DFT results

| compound | system | functional | remark | mean Born effective charge Z*aa of Mo [e] | mean Born charge of molybdenum in the b direction [e] | ⟨Z*cc⟩ of Mo [e] | mean Born effective charge Z*aa of O [e] | mean Born charge of oxygen in the b direction [e] | ⟨Z*cc⟩ of O [e] |
|---|---|---|---|---|---|---|---|---|---|
| anatase-phase TiO2 in which 2 Ga and 1 Mo replace Ti atoms in a cell of 16 formula units | minimum-energy configuration among those examined, no residual stress, sp. gr. P-4m2, anatase parent-cell axes (a ≤ b) | PBEsol on r2SCAN+rVV10 geometries | not checked against measurements | 6.67 | 6.67 | 7.14 | -3.07 | -3.07 | -2.71 |
| rutile TiO2 with 2 Ti replaced by La and 1 by Mo in a supercell of 8 formula units | stress-free P1 cell, most stable atomic arrangement found, axes from the ideal rutile unit cell (a ≤ b) | PBEsol on r2SCAN+rVV10 geometries | not checked against measurements; the rutile cell is partly reconstructed | 6.30 | 6.52 | 7.20 | -2.48 | -2.43 | -2.62 |